DFT results

crystal  symmetry  system  functional  valence band maximum below the vacuum level [eV]
Sb6S2Te7(110)  C2/m  8.2 Å thick  HSE12  5.4